Computed values

According to DFT (r2SCAN), Zn2LaSi2 (space group P4/nmm, No. 129) has a bulk modulus K of 85 GPa.

According to DFT (r2SCAN), Ga6Co5Fe (space group Immm, No. 71) has a normalized volume derivative of the magnetic moment, (V/M)(dM/dV) of 3.99 and a bulk modulus (K) of 161 GPa.

At the hybrid DFT (HSE06) level, Cu3In3Ta2S8 (space group C2) shows a computed VBM–CBM gap of 2.68 eV.

At the DFT (r2SCAN) level, Cs2Sr2NpO6 (space group C2/m) shows an enthalpy of formation of -2.79 eV/atom.

At the DFT (r2SCAN) level, TbAl4 (space group Imma) shows a bulk resistivity times mean free path along the axis where the product is largest of 31.7 ×10⁻¹⁶ Ω m².

According to r²SCAN+U, VNbSr2O6 (space group I4/m, No. 87) has an average QTAIM atomic volume of Sr of 15.7 Å³, an average QTAIM atomic volume of Nb of 8.7 Å³, an average QTAIM atomic volume of V of 7.6 Å³ and an average QTAIM atomic volume of O of 12.7 Å³.

At the DFT (r2SCAN) level, MnTaZr2 (space group P4mm, No. 99) shows a reflectivity for light of wavelength 450 nm of 57 %, a reflectivity for light of wavelength 550 nm of 57 %, a reflectivity for light of wavelength 633 nm of 59 % and a reflectivity for light of wavelength 650 nm of 59 %.

At the DFT (r2SCAN) level, Ag3Pd5 (space group Fmmm, No. 69) shows a bulk modulus K of 151 GPa.

According to DFT (r2SCAN), Nd2W2O13Te2 (space group P-1, No. 2) has an average electron effective mass of 4.60 mₑ.

At the r²SCAN+rVV10 level, C9H16BNS (space group Cc, No. 9) shows a DOS effective mass m_d* of the conduction band of 6.0 mₑ, a conduction band effective density of states N_c at 300 K of 3.7e+20 per cm³, an E_CB2 − E_CB1 of 0.18 eV, a m_h* of 20 mₑ, a hole DOS mass m_dh of 10 mₑ and an effective density of states for holes at T = 300 K of 8.2e+20 per cm³.

According to r²SCAN+rVV10, C11H10ClN3O (space group P-1, No. 2) has a DOS effective mass m_d* of the conduction band of 6.1 mₑ, a conduction band effective density of states N_c at 300 K of 3.8e+20 per cm³, an E_CB2 − E_CB1 of 0.01 eV, a m_h* of 26 mₑ, a hole DOS mass m_dh of 12 mₑ and an effective density of states for holes at T = 300 K of 1.1e+21 per cm³.

According to r²SCAN+rVV10, Bi3Ag2NaSe6 (space group C2/m, No. 12) has an average QTAIM atomic volume of Na of 9.1 Å³, an average QTAIM atomic volume of Ag of 20.0 Å³, an average QTAIM atomic volume of Bi of 23.5 Å³ and an average QTAIM atomic volume of Se of 30.0 Å³.